Computed values

With optB86b-vdW on r2SCAN geometries, we obtain for dissolved Mg in Al₃Ni₂ (P-3m1) (element-rich limits at μ_i = μ_i(pure element) or where a vacancy formation energy reaches zero, other compounds neglected) (remark: the same calculation in r2SCAN missed its lab check; this route is in doubt) an equilibrium E_a for Ni-vacancy-assisted diffusion from the ground-state site, Ni-rich of 6.37 eV, an equilibrium activation energy Q for diffusion via Al vacancies in the Ni-rich limit, measured from its lowest-energy site of 2.51 eV, an equilibrium activation energy Q for diffusion via Ni vacancies in the Al-rich limit, measured from its lowest-energy site of 2.25 eV and an equilibrium E_a for Al-vacancy-assisted diffusion from the ground-state site, Al-rich of 3.54 eV.